Calculated properties

We ran r2SCAN on HfTa2Zr3N6 (space group P-6m2) and found that its V/N is 11.4 Å3/atom.